Computed values

[r2SCAN] Zr₂V₃Fe (space group P6₃/mmc): largest sphere-integrated spin magnetic moment = 2.05 Bohr magnetons, ΔE (lowest non-altermagnetic order minus lowest altermagnetic order) = -25 meV per magnetic atom
[r2SCAN+U] TlMnP₃O₉ (space group Pnma): largest sphere-integrated spin magnetic moment = 4.26 Bohr magnetons, avg. spin splitting (VBM − 1 eV to VBM) = 0.001 eV, avg. spin splitting (CBM to CBM + 1 eV) = 0.005 eV, ΔE (lowest non-altermagnetic order minus lowest altermagnetic order) = 0.0 meV per magnetic atom
[r2SCAN+U] Li₂CoGaF₈ (space group Cmmm): largest sphere-integrated spin magnetic moment = 3.09 Bohr magnetons
[r2SCAN+U] AgFe(CO₃)₂ (space group R3̄): largest sphere-integrated spin magnetic moment = 4.03 Bohr magnetons
[r2SCAN] beta-manganese sulfide (space group F4̄3m): largest sphere-integrated spin magnetic moment = 4.12 Bohr magnetons; vs expt.: ordered moment = 5 μB (β, for Mn, 4.7 K)
[r2SCAN] Ti₂Mn₃Al (space group P6₃/mmc): largest sphere-integrated spin magnetic moment = 2.86 Bohr magnetons
[r2SCAN+U+rVV10] NiSe₂O₅ (nickel diselenite) (space group C2/c): largest sphere-integrated spin magnetic moment = 1.68 Bohr magnetons, ΔE (lowest non-altermagnetic order minus lowest altermagnetic order) = -1.3 meV per magnetic atom
[r2SCAN] Fe₃NiIr₂ (space group Cmmm): largest sphere-integrated spin magnetic moment = 3.17 Bohr magnetons
[r2SCAN] ordered Rb₀.₅Na₀.₅RuO₄ (space group P2/c): largest sphere-integrated spin magnetic moment = 0.37 Bohr magnetons
[r2SCAN] YMn₆Al₆ (space group Imm2): largest sphere-integrated spin magnetic moment = 3.14 Bohr magnetons, ΔE (lowest non-altermagnetic order minus lowest altermagnetic order) = -28 meV per magnetic atom
[r2SCAN] Ti₆RhIr (space group Cmmm): largest sphere-integrated spin magnetic moment = 1.15 Bohr magnetons
[r2SCAN] La₂CrB₁₀ (space group Pbam): largest sphere-integrated spin magnetic moment = 2.35 Bohr magnetons, ΔE (lowest non-altermagnetic order minus lowest altermagnetic order) = -15 meV per magnetic atom
[r2SCAN+rVV10] TlOsOCl₄ (space group C2/m): largest sphere-integrated spin magnetic moment = 0.81 Bohr magnetons
[r2SCAN+rVV10] CrTa₂Te₆ (space group C2/m): largest sphere-integrated spin magnetic moment = 3.00 Bohr magnetons
[r2SCAN] Sc₃Mg₂In₃ (space group Immm): largest sphere-integrated spin magnetic moment = 0.54 Bohr magnetons
[r2SCAN+rVV10] CrBrF₆ (space group P2₁): largest sphere-integrated spin magnetic moment = 2.36 Bohr magnetons, avg. spin splitting (VBM − 1 eV to VBM) = 0.009 eV, avg. spin splitting (CBM to CBM + 1 eV) = 0.022 eV, ΔE (lowest non-altermagnetic order minus lowest altermagnetic order) = 0.0 meV per magnetic atom
[r2SCAN+rVV10] Cs₂MgNp₂S₆ (space group C2/m): largest sphere-integrated spin magnetic moment = 2.93 Bohr magnetons
[r2SCAN+U] Ga2Cr4O9 (space group P-3c1): largest sphere-integrated spin magnetic moment = 2.44 Bohr magnetons, ΔE (lowest non-altermagnetic order minus lowest altermagnetic order) = -14 meV per magnetic atom
[r2SCAN] Ti₂CoIr₂PdAl₂ (space group P4̄m2): largest sphere-integrated spin magnetic moment = 1.58 Bohr magnetons
[r2SCAN+U+rVV10] CuSn(NH₃)₂(OH)₆ (space group P1̄): largest sphere-integrated spin magnetic moment = 0.70 Bohr magnetons
[r2SCAN+U+rVV10] FeGe2F6 (space group C2/c): largest sphere-integrated spin magnetic moment = 3.50 Bohr magnetons
[r2SCAN] Sr3VO6 (space group Cmc21): largest sphere-integrated spin magnetic moment = 0.45 Bohr magnetons, ΔE (lowest non-altermagnetic order minus lowest altermagnetic order) = -3.7 meV per magnetic atom
[r2SCAN] Gd₂CoGa₈ (space group P4/mmm): largest sphere-integrated spin magnetic moment = 7.10 Bohr magnetons
[r2SCAN+U] PbGa2UI8 (space group P2/m): largest sphere-integrated spin magnetic moment = 2.14 Bohr magnetons